First-principles data

According to HSE06 (partly with r²SCAN force constants) + T-matrix and Boltzmann transport, a substitutional vanadium impurity at the C site in zinc blende SiC (q = +1, spin moment 2 μB, V relaxed off-site into an interstitial-vacancy-like configuration, defect density 1e20 cm⁻³, T = 300 K, RTA without phonon-carrier scattering) (remark: the same calculation in r2SCAN missed its lab check on dopants that give free carriers; the defect's scattering is probably a little low; leaves out scattering by the defect's spin or reorientation; may not be converged in the phonon mesh) has a phonon frequency at 50% thermal conductivity accumulation of 1.9 THz and a cutoff phonon mean free path for 50% accumulation of κ_lat of 3100 nm. At the r²SCAN + T-matrix and Boltzmann transport level, the Cu interstitial (Cu_i) in Si (neutral charge state, 1 unpaired electron, defect concentration 1 × 10²⁰ cm⁻³, T = 300 K, RTA) (remark: this method missed its lab check; leaves out scattering by the defect's spin or reorientation; sensitive to a small gap between the defect's levels) shows a phonon frequency at 50% thermal conductivity accumulation of 3.1 THz and a cutoff phonon mean free path for 50% accumulation of κ_lat of 130 nm. At the PBEsol (partly with r²SCAN force constants) + T-matrix and Boltzmann transport level, the Co interstitial (Co_i) in GaAs (within the relaxation time approximation at 300 K, 1 × 10^20 defects per cm^3, each with charge +1 and 2 unpaired electrons, no scattering by free carriers) (remark: the same calculation in r2SCAN missed its lab check on dopants that give free carriers; the defect's scattering is probably a little low; leaves out scattering by the defect's spin or reorientation) shows a phonon frequency at 50% thermal conductivity accumulation of 1.3 THz and a cutoff phonon mean free path for 50% accumulation of κ_lat of 210 nm. According to r²SCAN + T-matrix and Boltzmann transport, a substitutional Er impurity at the Ga site (ErGa) in GaSb (within the RTA at T = 300 K, neutral vacancy-interstitial-type complex with erbium off-center, concentration 1x10^20 cm^-3) (remark: this method missed its lab check) has a phonon frequency at 50% thermal conductivity accumulation of 0.76 THz and a cutoff phonon mean free path for 50% accumulation of κ_lat of 390 nm. According to r²SCAN + T-matrix and Boltzmann transport, Cl on O's site in alpha-Ga2O3 (space group R-3c) (charge +1, no free-carrier scattering, 1e20 defects/cm³, 300 K, relaxation-time approximation) (remark: this method missed its lab check on dopants that give free carriers; the defect's scattering is probably a little low) has a phonon frequency at 50% thermal conductivity accumulation of 2.5 THz and a cutoff phonon mean free path for 50% accumulation of κ_lat of 68 nm. According to PBEsol (partly with r²SCAN force constants) + T-matrix and Boltzmann transport, a substitutional Ce impurity at the Zn site (CeZn) in GaInZnO4 (space group R3m) (modeled as ordered, q = +2 defects at 1E20/cm³, 300 K, single-mode relaxation-time approximation, no phonon scattering by electrons or holes) (remark: the same calculation in r2SCAN missed its lab check on dopants that give free carriers; the defect's scattering is probably a little low; the real, disordered material conducts heat much less well) has a phonon frequency at 50% thermal conductivity accumulation of 1.3 THz and a cutoff phonon mean free path for 50% accumulation of κ_lat of 85 nm. According to PBEsol (partly with r²SCAN force constants) + T-matrix and Boltzmann transport, V on In's site in zinc-blende InAs (space group F-43m) (neutral, 2 unpaired electrons, 1e20 defects/cm³, 300 K, relaxation-time approximation) (remark: the same calculation in r2SCAN missed its lab check; leaves out scattering by the defect's spin or reorientation; the host's gap nearly or wholly closes in this functional) has a phonon frequency at 50% thermal conductivity accumulation of 0.93 THz and a cutoff phonon mean free path for 50% accumulation of κ_lat of 340 nm.